| formula | symmetry | expt. | functional | result |
|---|---|---|---|---|
| cubic Y2IrAu | Fm-3m | - | PBE | density 10.84 g cm⁻³; formation energy ΔE_cp relative to the most competing phases 18 meV per atom; cohesive energy E_c 5.52 eV atom⁻¹; D(E_F) 0.55 per eV per atom |
| trigonal Sr3CoO5 | P-3 | - | r2SCAN | density 4.77 g cm⁻³; cohesive energy E_c 5.15 eV atom⁻¹ |
| tetragonal NbCo2Pt | I-4m2 | - | r2SCAN+rVV10 | density 12.56 g cm⁻³; cohesive energy E_c 6.03 eV atom⁻¹; D(E_F) 0.489 per eV per atom |
| hexagonal KBeAs | P63/mmc | - | r2SCAN | density 3.01 g cm⁻³; formation energy ΔE_cp relative to the most competing phases 23 meV per atom; cohesive energy E_c 3.04 eV atom⁻¹ |
| monoclinic LiFeSi2O6 | Cc | - | r2SCAN+U | density 1.38 g cm⁻³; formation energy ΔE_cp relative to the most competing phases 118 meV per atom |
| cubic Sc3GaC | Pm-3m | - | r2SCAN | density 4.04 g cm⁻³; formation energy ΔE_cp relative to the most competing phases -154 meV per atom; cohesive energy E_c 5.29 eV atom⁻¹; D(E_F) 0.07 per eV per atom |
| monoclinic K2VAsO5 | Pm | - | r2SCAN | density 3.09 g cm⁻³; formation energy ΔE_cp relative to the most competing phases 19 meV per atom; cohesive energy E_c 4.75 eV atom⁻¹ |
| orthorhombic TmAgSe2 | P212121 | density = 7.35 g/cm³ (orthorhombic, AgErSe2 type, X-ray density) | r2SCAN | density 7.48 g cm⁻³; formation energy ΔE_cp relative to the most competing phases 2 meV per atom |
| monoclinic NbSeIBr2 | P2/c | - | r2SCAN | density 4.65 g cm⁻³; formation energy ΔE_cp relative to the most competing phases -3 meV per atom; cohesive energy E_c 3.46 eV atom⁻¹ |
| kesterite copper zinc silicon sulfide | I-4 | Cu2ZnSiS4 (orthorhombic, Pmn21): density = 3.94 g/cm³ | r2SCAN | density 4.04 g cm⁻³; formation energy ΔE_cp relative to the most competing phases -18 meV per atom; cohesive energy E_c 3.90 eV atom⁻¹ |
| monoclinic Th5As6Br2 | C2 | - | r2SCAN+rVV10 | density 8.24 g cm⁻³; formation energy ΔE_cp relative to the most competing phases 191 meV per atom; cohesive energy E_c 5.54 eV atom⁻¹; D(E_F) 0.02 per eV per atom |
| Zr3Be4Si2 | P-62m | - | r2SCAN | density 4.74 g cm⁻³; cohesive energy E_c 5.23 eV atom⁻¹; D(E_F) 0.325 per eV per atom |